First-principles data

- TiN (Fm-3m), free-standing 0.75 nm thick (110) film, 5 ML thick: PBEsol on rescaled r2SCAN geometries (remark: this method missed its lab check on elements' work functions) work function 3.07 eV
- AlTi2C (P63/mmc), H trapped at a vacancy of Al, H adjacent to 3 Ti: PBEsol on rescaled r2SCAN geometries (remark: not checked against measurements) binding energy of interstitial H to the vacancy (positive if they attract, without zero-point energy) 0.61 eV, binding energy of interstitial H to the vacancy (positive if they attract, with zero-point energy from r2SCAN) 0.64 eV
- isolated Al⁰–Al⁰ atom pair, lowest-energy electronic solution found, vs. two non-interacting atoms: scalar-relativistic Hartree-Fock (remark: not checked against measurements) interaction energy (0.8 Å apart) 107.2 eV, interaction energy (0.9 Å apart) 70.17 eV, interaction energy (1 Å apart) 48.34 eV, interaction energy (1.1 Å apart) 34.68 eV, interaction energy (1.2 Å apart) 25.57 eV, interaction energy (1.3 Å apart) 19.09 eV
- interstitial Rh atom in amorphous hydrogenated silicon nitride, a-SiN:H, containing 20 at.% H, charge state +1, averaged over cells: DFT (r2SCAN) (remark: the glass is a bond-switching model) Bader charge of Rh (at the start of migration) -0.21 e, net spin moment (at the start of migration) 0 μB, distance from Rh to its nearest atom (at the start of migration) 1.55 Å, strain energy of the glass (at the start of migration) 3.98 eV